HfRb2Br2F4 in I4/mmm was studied in r²SCAN+rVV10, where its CBM effective mass equals 6.20 m0. Within r²SCAN+rVV10, C5H7ClNO4PZn in P21/c is found to have a m*_DOS,h of 11 m0, a valence-band effective DOS at room temperature of 9.2e+20 per cm³ and an energy separation between the two highest valence bands of 0.00 eV.